| formula | symmetry | method | net magnetic moment [μB per atom] |
|---|---|---|---|
| HfZr2Al | P4/mmm | r2SCAN meta-GGA | 0.00 |